{"compound": "Pd₂Au₃", "space_group": "C2/m, #12", "method": "EAM (force field)", "remark": "without LO-TO splitting", "highest Γ-point phonon frequency [cm-1]": 156}
{"compound": "B2 TiCo", "space_group": "Pm3̄m, #221", "method": "DFT-PBE", "N(E) within ~0.2 eV of E_F [states/eV per atom]": 0.904, "mean Fermi speed [10⁵ m/s]": 3.395, "electron spin polarization in an energy window around E_F [%]": 41.93, "largest single-site spin moment (m_max) [μB]": 0.948}